Simulation summary

We ran DFT (PBEsol) on K3NaNb4O12 in Im-3m and found that its calculated bandgap is 1.54 eV.
We ran DFT-LDA on I substituting for S (5-fold site) in RbAlS2 in Ama2 (1 in 16) (remark: doubtful) and found that its calculated largest energy gap near the Fermi level is 1.292 eV.
We ran r2SCAN+SOC on a gold-for-iridium substitution (next to 10 Ir and 2 Rh) in Ir7Rh in Fm-3m (substitution level 1/28) (remark: doubtful) and found that its substitution energy E_sub is 0.96 eV.
We ran PBEsol+DMFT on Ta3MoSi2C6 in P3m1 and found that its largest persistent d-electron local moment in the paramagnet is 0.282 μ_B and its largest instantaneous d-shell magnetic moment is 1.750 μ_B.